Relaxed structures from a DFT study of the aqueous cleavage of the Si-O bond of Si(CH3)F2-OSiH3 (a cluster model of a low-k organosilicate) by water (helped by H3PO4); 3 further explicit waters

They can include metastable forms and fragments. Learned potentials proposed many of the starting structures.

The reactants' complex (1 C, 2 F, 17 H, 9 O, 1 P and 2 Si atoms, singlet), relaxed in B3LYP-D4 in a continuum of water:
32
pbc="F F F"
C 2.605 -1.003 -0.755
Si 2.363 0.781 -0.464
F 2.594 1.174 1.082
F 3.525 1.615 -1.216
O 0.958 1.372 -0.952
Si -0.255 2.442 -1.27
O -0.473 -1.211 -2.629
O 0.04 -0.538 1.555
P -1.171 -1.297 0.887
O -1.577 -0.521 -0.415
O -2.414 -1.155 1.83
O -0.803 -2.72 0.675
O -0.382 1.854 2.639
O -3.072 1.281 2.378
O 0.23 -3.641 -1.669
H 3.601 -1.315 -0.404
H 1.84 -1.588 -0.227
H 2.529 -1.218 -1.832
H -1.048 2.67 -0.043
H 0.344 3.722 -1.719
H -1.105 1.884 -2.342
H 0.304 -0.68 -2.863
H -0.121 -2.112 -2.4
H -0.123 0.384 1.912
H -1.091 -0.765 -1.283
H -2.725 -0.201 2.027
H -0.046 1.891 3.55
H 0.007 2.622 2.19
H -2.167 1.657 2.478
H -3.46 1.743 1.618
H -0.093 -3.364 -0.775
H 1.186 -3.762 -1.565

The products' complex (1 C, 2 F, 17 H, 9 O, 1 P and 2 Si atoms, singlet), relaxed in B3LYP-D4 in a continuum of water:
32
pbc="F F F"
C 3.521 -1.097 1.456
Si 1.878 -1.524 2.125
F 1.918 -2.924 2.921
F 1.43 -0.473 3.273
O -2.385 -0.131 -2.646
Si -2.893 -1.612 -2.095
O 1.068 -1.694 -1.46
O -0.889 0.603 0.739
P -0.233 1.506 -0.378
O -0.057 0.793 -1.682
O -1.173 2.748 -0.462
O 1.143 2.016 0.149
O 1.343 2.387 2.689
O -3.345 2.308 -1.764
O 0.65 -1.557 1.07
H 3.486 -0.098 0.995
H 3.82 -1.827 0.688
H 4.278 -1.095 2.255
H -4.168 -1.901 -2.79
H -1.888 -2.659 -2.411
H -3.115 -1.592 -0.627
H 0.523 -2.345 -1.929
H -1.485 0.178 -2.356
H -0.388 -0.241 0.922
H 0.675 -0.812 -1.674
H -2.061 2.6 -0.958
H 1.224 2.193 1.153
H 2.16 2.846 2.943
H -4.112 2.199 -1.179
H -3.165 1.409 -2.13
H 1.411 1.503 3.091
H 0.827 -1.707 0.074

An intermediate (1 C, 2 F, 17 H, 9 O, 1 P and 2 Si atoms, singlet), relaxed in B3LYP-D4 in a continuum of water:
32
pbc="F F F"
C 0.656 1.853 -2.473
Si 1.641 0.677 -1.429
F 2.5 -0.031 -2.719
F 3.055 1.082 -0.706
O 0.994 -0.803 -0.961
Si 1.123 -2.278 -1.741
O 0.866 1.479 0.138
O -1.679 1.019 0.476
P -1.917 -0.292 1.153
O -2.354 -0.218 2.646
O -3.084 -1.122 0.521
O -0.605 -1.173 1.152
O -2.818 -1.498 -2.038
O 1.711 0.788 2.584
O -0.608 0.951 4.117
H 0.61 1.524 -3.52
H -0.367 1.972 -2.088
H 1.132 2.848 -2.447
H 2.521 -2.762 -1.736
H 0.606 -2.19 -3.125
H 0.278 -3.206 -0.957
H 1.247 1.223 1.024
H 0.013 -1.002 0.386
H -0.133 1.39 0.234
H -1.68 0.265 3.256
H -2.991 -1.276 -0.479
H -2.434 -2.368 -2.235
H -2.185 -0.858 -2.404
H 2.457 1.311 2.92
H 2.02 -0.133 2.603
H 0.237 0.935 3.606
H -0.814 1.891 4.243

An intermediate (1 C, 2 F, 17 H, 9 O, 1 P and 2 Si atoms, singlet), relaxed in B3LYP-D4 in a continuum of water:
32
pbc="F F F"
C 1.506 0.592 2.839
Si 1.034 0.956 1.075
F 0.634 -0.766 0.806
F 1.258 2.668 1.209
O 2.126 0.842 -0.174
Si 3.007 1.916 -1.055
O -2.567 -0.321 1.346
O -1.166 -1.721 -2.715
P -2.141 -0.638 -2.167
O -3.064 -0.266 -3.393
O -1.3 0.649 -1.851
O -3.013 -1.077 -1.041
O -0.606 1.253 0.632
O 1.056 -1.993 -1.529
O -1.084 -2.12 2.398
H 2.15 -0.3 2.896
H 2.018 1.435 3.322
H 0.595 0.367 3.419
H 2.131 2.894 -1.746
H 3.748 1.133 -2.074
H 3.983 2.646 -0.21
H -2.81 -0.656 0.405
H -2.083 -1.099 1.816
H -0.251 -1.824 -2.234
H -2.606 -0.066 -4.228
H -1.047 0.832 -0.895
H -1.837 0.357 1.168
H -0.839 2.194 0.696
H 0.977 -1.511 -0.671
H 1.766 -1.541 -2.011
H -0.311 -1.811 1.876
H -1.262 -3.023 2.092

An intermediate (1 C, 2 F, 17 H, 9 O, 1 P and 2 Si atoms, singlet), relaxed in B3LYP-D4 in a continuum of water:
32
pbc="F F F"
C 0.285 1.266 -2.446
Si 1.564 0.508 -1.323
F 2.34 -0.39 -2.565
F 3.002 1.283 -1.046
O 0.908 1.407 0.132
Si 1.713 2.298 1.269
O 1.272 -0.927 -0.47
O -1.431 0.811 0.62
P -1.62 -0.581 1.26
O -2.355 -0.487 2.616
O -2.552 -1.456 0.391
O -0.234 -1.234 1.473
O -1.751 -1.946 -1.949
O 0.714 -3.202 -1.865
O -1.395 1.199 4.273
H 0.428 2.359 -2.485
H 0.323 0.872 -3.471
H -0.724 1.096 -2.039
H 2.235 3.564 0.701
H 2.829 1.535 1.878
H 0.723 2.622 2.329
H 1.265 -1.755 -1.006
H 0.447 -1.111 0.665
H -0.419 1.114 0.406
H -1.977 0.197 3.289
H -2.216 -1.661 -0.58
H -0.88 -2.414 -1.941
H -1.583 -1.103 -2.402
H 1.124 -3.399 -2.722
H 0.736 -4.038 -1.372
H -0.71 1.723 3.823
H -2.06 1.849 4.556
